## Ti<sub>4</sub>NbGe<sub>3</sub> (101) (I4/mcm), 6.8 Å film
DFT-HSE06 results
mean density of states in a window of roughly ±0.2 eV centred on E<sub>F</sub>: 0.535 states/eV per atom

## Mg<sub>4</sub>ZnSn<sub>3</sub> (110) (P4/mmm), 11.3 Å film
DFT-r2SCAN results
mean density of states in a window of roughly ±0.2 eV centred on E<sub>F</sub>: 0.406 states/eV per atom

## AgCu<sub>2</sub> (11-20) (P3<sub>1</sub>12), 8.4 Å film
DFT-r2SCAN results
mean density of states in a window of roughly ±0.2 eV centred on E<sub>F</sub>: 0.272 states/eV per atom

## TiNb (110) (Pm-3m), 18.2 Å film
DFT-HSE06 results
mean density of states in a window of roughly ±0.2 eV centred on E<sub>F</sub>: 1.364 states/eV per atom

## La6CO5 (C2/m), (010) surface, 16.4 Å film
DFT-HSE06 results
mean density of states in a window of roughly ±0.2 eV centred on E<sub>F</sub>: 0.392 states/eV per atom

## CaRhN (P4/mmm), (110) surface, 7.5 Å film
DFT-r2SCAN results
mean density of states in a window of roughly ±0.2 eV centred on E<sub>F</sub>: 0.398 states/eV per atom

## Y<sub>8</sub>Ag<sub>2</sub>Ga, thin (100)-oriented layer, about 8 Å thick (on the ordered crystal's own axes), with Cu for the outermost Ag
DFT-r2SCAN results
mean density of states in a window of roughly ±0.2 eV centred on E<sub>F</sub>: 0.937 states/eV per atom

## Ti<sub>3</sub>AuAl<sub>2</sub> (Cmmm)
DFT-PBEsol results
mean density of states in a window of roughly ±0.2 eV centred on E<sub>F</sub>: 1.010 states/eV per atom

## Mg2LaY2 (Cmcm), (001) surface, 8.2 Å film
DFT-HSE06 results
mean density of states in a window of roughly ±0.2 eV centred on E<sub>F</sub>: 1.016 states/eV per atom

## La<sub>2</sub>Pd<sub>6</sub>Al (0001) (R-3m), 11.6 Å film
DFT-HSE06 results
mean density of states in a window of roughly ±0.2 eV centred on E<sub>F</sub>: 0.257 states/eV per atom

## Zr2Zn2GaAl (P-6m2)
DFT-PBEsol results
mean density of states in a window of roughly ±0.2 eV centred on E<sub>F</sub>: 0.368 states/eV per atom
isotropic shear modulus μ (Hill approximation): 86.84 GPa
Hill Young's modulus E<sub>H</sub>: 210.8 GPa
single-crystal elastic constant C11: 241.3 GPa
single-crystal elastic constant C12: 62.35 GPa
single-crystal elastic constant C13: 80.31 GPa

## TaPd<sub>2</sub>Cu (110) (P4/mmm), 4.0 Å film
rMS-RPBEl results
mean density of states in a window of roughly ±0.2 eV centred on E<sub>F</sub>: 0.905 states/eV per atom